First-principles data

the ordered LuScGa0.25Al1.75O6 (1-10) surface in P-1 (against: InP) was studied in band alignment (HSE06, as a correction to r2SCAN), where its barrier for electrons from InP by HSE06 equals 2.86 eV, its barrier for holes from InP by HSE06 equals 2.57 eV and its limiting barrier from InP by HSE06 at the most stable face equals 2.57 eV.

The (110) surface plane of lutetium hafnate (Lu2Hf2O7) in Ama2 (against: InP) was studied in band alignment (HSE06, as a correction to r2SCAN), where its barrier for electrons from InP by HSE06 equals 2.05 eV, its barrier for holes from InP by HSE06 equals 1.89 eV and its limiting barrier from InP by HSE06 at the most stable face equals 1.89 eV.

The (-211) surface of PbLa6O4(PO4)4 in P-1 (against: InP) was studied in band alignment (HSE06, as a correction to r2SCAN) (remark: about 1.1 eV more on a face of like energy), where its barrier for electrons from InP by HSE06 equals 2.79 eV.